1. FeLiNbO4 (Imma, #74): PBE net magnetic moment 0.57 μB/atom
2. Cu3F6Li2 (C2/m, #12): PBEsol net magnetic moment 0.09 μB/atom
3. NiFe2Co (P-6m2): revTPSS net magnetic moment 1.87 μB/atom
4. CoPd (P3m1), +2.4% uniaxial strain along [0001]: PBE net magnetic moment 1.09 μB/atom; vs measured: unstrained CoPd (phase not stated): saturation moment per atom 1.16 μB
5. HfSe8Ti2V (P2/m, #10): r²SCAN+rVV10 net magnetic moment 0.09 μB/atom
6. Co2FeNb2O8 (C2/c, #15): PBE+U net magnetic moment 0.77 μB/atom
7. CsMn2P2 (I4/mmm), -0.8% biaxial strain in the (001) plane: LDA net magnetic moment 0.71 μB/atom
8. MgNiO2 (R-3m, #166): LDA net magnetic moment 0.00 μB/atom
9. YTiAl2O6 (R3): PBEsol net magnetic moment 0.10 μB/atom
10. BiO6Ru2Sc (R3, #146): r²SCAN+rVV10 net magnetic moment 0.20 μB/atom
11. CsCl-type CoSi (Pm-3m): r2SCAN net magnetic moment 0.46 μB/atom
12. Pd2Ni3 (Immm), spins ferromagnetic: PBE net magnetic moment 0.56 μB/atom
13. HfMnPb2Si2 (C2/m, #12): optB88-vdW net magnetic moment 0.55 μB/atom
14. TiCo (Pm-3m): PBE (remark: not the ground state; doubtful) net magnetic moment 0.39 μB/atom
15. CrFeB2 (I41md), +2% uniaxial strain along [110], other dimensions held: PBE net magnetic moment 0.49 μB/atom
16. O5VW (Pmn21, #31), +1.2% (001) biaxial strain: PBEsol net magnetic moment 0.12 μB/atom